Calculated properties

A Cd-on-Au substitution in Au2Nb (P6/mmm, hexagonal) (1/18 substitution) was studied in PET-OMat-S (machine-learned potential), where its substitution energy equals 0.53 eV. Within DFT (PBEsol), a Pt-on-Ir substitution in AuIrTi4 (P4/mmm, tetragonal) (1/4 substitution) is found to have a substitution energy of 0.12 eV. Within r2SCAN+D4, a Br-on-Se substitution (6-fold site) in Sb2SeTe2 (P-1, triclinic) (1/6 substitution) (remark: doubtful: it includes the strain energy of another functional's geometry) is found to have a substitution energy of 0.03 eV. A Mg-on-Ca substitution in CaSO4 (P6422, hexagonal) (1/6 substitution) was studied in r2SCAN meta-GGA, where its substitution energy equals 2.40 eV. Sn substituting for Hf in 1T-HfTe2 (P-3m1) (1 in 9) was studied in vdW-DF-C09 (remark: doubtful: it includes the strain energy of another functional's geometry), where its substitution energy equals 2.47 eV. Pd substituting for Ge in A15 Mo3Ge (Pm-3n) (1 in 8) was studied in DFT-LDA (remark: doubtful: it includes the strain energy of another functional's geometry), where its substitution energy equals 0.75 eV. A F-on-O substitution in Zr3O (P6322, hexagonal) (1/6 substitution) was studied in vdW-DF2, where its substitution energy equals 1.84 eV. Within DFT (PBEsol), O substituting for C (next to 6 Zr) in ZrTaCSn (P-3m1) (1 in 8) is found to have a substitution energy of -2.88 eV.